At the r2SCAN meta-GGA level, TiAl3-type Pd3In shows a net magnetization of 0.00 Bohr magnetons per atom.
At the HSE06 hybrid DFT level, Ge1 In2 O6 Zn1 [R3] shows a net magnetization of 0.00 Bohr magnetons per atom.
At the r2SCAN+rVV10 level, As4 Pd4 Zr3 [I-42m] shows a net magnetization of 0.00 Bohr magnetons per atom.
According to HSE06 hybrid DFT, CdSiN2 [Pmc21] has a net magnetization of 0.00 Bohr magnetons per atom.
According to DFT (PBEsol), N4 Ti1 Zr3 [Pm-3m] has a net magnetization of 0.00 Bohr magnetons per atom.
At the DFT (PBEsol) level, ZrTc2Zn [Fm-3m] shows a net magnetization of 0.00 Bohr magnetons per atom.
According to r2SCAN+rVV10, Na3C [P-3] has a net magnetization of 0.00 Bohr magnetons per atom.
According to PBE0, O7 Si1 Ti1 Y2 [Cm] has a net magnetization of 0.00 Bohr magnetons per atom.
According to DFT (PBE), Y2AlSi2 [Immm] has a net magnetization of 0.00 Bohr magnetons per atom.
According to DFT-LDA, N4 Nb3 [P-6m2] has a net magnetization of 0.00 Bohr magnetons per atom.
According to r2SCAN+rVV10, H1 Ir3 Lu3 [Pmmm] has a net magnetization of 0.00 Bohr magnetons per atom.
At the r2SCAN meta-GGA level, S4 Y3 [Pm-3m] shows a net magnetization of 0.00 Bohr magnetons per atom.
At the r2SCAN meta-GGA level, Mo3 Nb1 [Fm-3m] shows a net magnetization of 0.00 Bohr magnetons per atom.
At the r2SCAN meta-GGA level, Ba1 O3 Te1 [Ama2] shows a net magnetization of 0.00 Bohr magnetons per atom.
At the r2SCAN+D4 level, As2 Ge1 Te4 [R-3m] shows a net magnetization of 0.00 Bohr magnetons per atom.
At the r2SCAN meta-GGA level, spinel MgSc2S4 shows a net magnetization of 0.00 Bohr magnetons per atom.
At the r2SCAN+rVV10 level, Ag2 Cl6 Na1 Sb1 [R-3] shows a net magnetization of 0.00 Bohr magnetons per atom.
At the r2SCAN+rVV10 level, Cs2Te2 [Cmmm] shows a net magnetization of 0.00 Bohr magnetons per atom.
According to r2SCAN+rVV10, Ag1 Sc1 Te2 [R-3m] has a net magnetization of 0.00 Bohr magnetons per atom.
At the r2SCAN+rVV10 level, I2 Te1 Zn2 [I-4m2] shows a net magnetization of 0.00 Bohr magnetons per atom.
At the r2SCAN meta-GGA level, Ba4 O10 Pb3 [Cmce] shows a net magnetization of 0.00 Bohr magnetons per atom.
According to r2SCAN meta-GGA, NiCuBe2 [Fm-3m] has a net magnetization of 0.00 Bohr magnetons per atom.
According to r2SCAN meta-GGA, B2 C1 Zr2 [P63/mmc] has a net magnetization of 0.00 Bohr magnetons per atom.
According to r2SCAN meta-GGA, Mo1 Sb2 Zr6 [P-62m] has a net magnetization of 0.00 Bohr magnetons per atom.
According to r2SCAN meta-GGA, H1 Hf3 Nb3 [Pmm2] has a net magnetization of 0.00 Bohr magnetons per atom.
According to DFT (PBE), Na2 S1 [P-62m] has a net magnetization of 0.00 Bohr magnetons per atom.
According to r2SCAN meta-GGA, C1 Cl1 N1 Pb1 S1 [C2/m] has a net magnetization of 0.00 Bohr magnetons per atom.
According to DFT (PBEsol), SrCa3Pd [Pm-3m] has a net magnetization of 0.00 Bohr magnetons per atom.
At the r2SCAN meta-GGA level, Li1 Mg2 Sn2 [I4/mmm] shows a net magnetization of 0.00 Bohr magnetons per atom.
At the HSE06 hybrid DFT level, Cs2 F6 Pb1 [P-3m1] shows a net magnetization of 0.00 Bohr magnetons per atom.
At the r2SCAN meta-GGA level, O1 Sc2 Se2 [I4/mmm] shows a net magnetization of 0.00 Bohr magnetons per atom.
According to r2SCAN meta-GGA, MgPdAs [I4/mmm] has a net magnetization of 0.00 Bohr magnetons per atom.